First-principles data

We ran PBEsol on Ni1 Pt7 (Fm-3m, #225) and found that its lattice constant a is 7.753 Å.

When the (0 1 0) face of Au1 Ca2 Ga1 (Amm2, #38) (thickness t = 4.1 Å) is calculated with LDA (remark: doubtful), the density of states within about 0.2 eV of the Fermi level is 0.681 states/eV per atom.

We ran r2SCAN+D3(BJ)+SOC on the (1 1 0) face of Ga3 Ir2 Pd1 (P4/mmm, #123) (thickness t = 6.2 Å) and found that its surface energy is 1.91 J/m².

We ran PBEsol on lithium on the magnesium site (Li_Mg) in La1 Mg4 Zn8 (C2/m, #12) (1/8 substitution) and found that its density of states within about 0.4 eV of the Fermi level is 0.311 states/eV per atom.

We ran PBEsol on magnesium on the manganese site (Mg_Mn) in Cs1 Mn1 Te2 (P-1, #2) (1/8 substitution) (remark: doubtful: the moment doesn't fit the electron count, so bands are partly filled on this k-mesh) and found that its computed gap between filled and empty levels is 0.000 eV.

When molybdenum on the nickel site (Mo_Ni) in 2H-BaNiO3 (P63/mmc, #194) (Mo doping level: 25%) is calculated with HSE06, the computed widest gap near the Fermi level is 2.856 eV, the computed gap between filled and empty levels is 2.856 eV, the net spin moment of the cell is 2 μB and the largest spin moment on one atom is 1.635 μB.

We ran r2SCAN+rVV10 on the (0 1 0) face of O6 Ta2 V1 (C2/m, #12) (thickness t = 5.6 Å) and found that its ionization potential is 2.85 eV.

When Ba4CaF10 (I4/m) is calculated with DD-r2SCANH, the computed widest gap near the Fermi level is 11.66 eV and the computed gap between filled and empty levels is 11.66 eV.

When Al4 Ga1 In3 Sb8 (Pm, #6) is calculated with rSCAN (remark: doubtful: it includes the strain energy of another functional's geometry), the formation energy is -0.25 eV per atom.

We ran MS1 on the (11-20) face of Cd1 S2 Te3 Zn4 (R3m, #160) (thickness t = 8.3 Å) and found that its electron affinity is 3.57 eV.

When Co2Pd2Ni5 (C2/m) is calculated with SevenNet-0 (machine-learned potential), the elastic Debye temperature is 373.2 K.

We ran GW (G0W0@HSE06) on cobalt on the magnesium site (Co_Mg) in C1 Mg2 (Fm-3m, #225) (1/32 substitution) and found that its computed widest gap near the Fermi level is 1.119 eV and its computed gap between filled and empty levels is 1.119 eV.